When SnHgCu2SeTe3 [Cm] is calculated with HSE06 hybrid DFT, the formation energy is -0.3 eV/atom.
We ran r2SCAN meta-GGA on Co2LuGe2 [I4/mmm] (+3% uniaxial strain along [001]) and found that its average strain perpendicular to the loading direction is -0.824 %.
We ran PET-OMat-S (machine-learned potential) on SnZrSe4 [I-4] and found that its isotropic shear modulus μ (Hill approximation) is 5.21 GPa, its Young's modulus E in the Hill approximation is 13.00 GPa, its elastic constant C11 is 13.58 GPa, its elastic constant C12 is 2.01 GPa, its elastic constant C13 is 9.01 GPa and its elastic constant C33 is 18.56 GPa.
When InLa2Si2 [Immm] is calculated with DFT (PBEsol), the resistivity ρ at 300 K is 45 micro-ohm cm.
We ran DFT-LDA on SrZnGa2O5 [C2] (remark: doubtful: it includes the strain energy of another functional's geometry) and found that its formation energy is -2.1 eV/atom.
When B2 PdMn [Pm-3m] (+5.4% shear strain between [110] and [001]) is calculated with MACE-MPA-0 (machine-learned potential) (remark: not the ground state), the softest optical mode frequency at q = 0 (negative if unstable) is 160.6 cm-1.
When Rb3Cr3Se2S4 [P1] is calculated with HSE06 hybrid DFT, the theoretical density is 4.257 g cm⁻³, the ⟨d_NN⟩ is 2.667 Å, the lattice parameter along the a axis is 6.452 Å, the lattice constant b is 6.455 Å, the c-axis lattice parameter is 7.855 Å and the mean bond length at the Se site for 3-fold coordination is 2.570 Å.
When GaCuSr2 [R3m] is calculated with DFT (PBEsol), the DOS near E_F (about ±0.2 eV) is 0.845 states/eV per atom, the isotropic shear modulus μ (Hill approximation) is 9.41 GPa, the Young's modulus E in the Hill approximation is 24.69 GPa, the elastic constant C11 is 52.94 GPa, the elastic constant C12 is 20.88 GPa and the elastic constant C13 is 11.64 GPa.
When K3BAsP [Cc] is calculated with r2SCAN+D3(BJ)-ATM, the mean high-frequency relative permittivity is 4.187 and the n_∞ (orientational average) is 2.046.
When Ag2RbCl3 [Immm] is calculated with r2SCAN meta-GGA, the hole effective mass (harmonic mean over directions) is 1.089 mₑ.
We ran LC-ωPBE on Al4GaN2P3 [I-4m2] and found that its cell volume per atom is 15 Å3/atom.
We ran SOGGA on HgP2 [Pna21] (remark: doubtful: it includes the strain energy of another functional's geometry) and found that its formation energy is 0.0 eV/atom.
When Ta2CB [P-6m2] is calculated with DFT-LDA, the softest optical mode frequency at q = 0 (negative if unstable) is 173.2 cm-1.
When AgNa2Br3 [Immm] is calculated with SevenNet-l3i5+D3(BJ) (machine-learned potential), the bulk modulus B is 29 GPa.
We ran HSE06 hybrid DFT on La4O4TeS [Cmmm] (remark: without LO-TO splitting) and found that its highest phonon wavenumber at q = 0 (without LO–TO splitting) is 546 cm-1.
When CuF3 [P6322] (-3% biaxial strain in the (10-10) plane) is calculated with HSE06 hybrid DFT, the cell volume per atom is 11 Å3/atom.